{"formula": "monoclinic HfO2", "sg": "P21/c", "case": "vanadium (V, which isn't a vacancy) on Hf's site, charge -2, spin 3/2, about C1 symmetry, nucleus: Hf with 7 O at 2.01 to 2.27 Å, 3.11 Å from the atom with the most spin", "xc": "DD-PBE0 on HSE06 geometries", "net unpaired spin inside the atomic Voronoi polyhedron [electrons]": 0.005}